Q: What does SevenNet-0 (machine-learned potential) give for Ta3TiV2Cu2 [Pmm2]?
A: The transverse acoustic velocity vT in polycrystalline form is 1.946 km/s and the θD from the mean sound velocity is 262.4 K.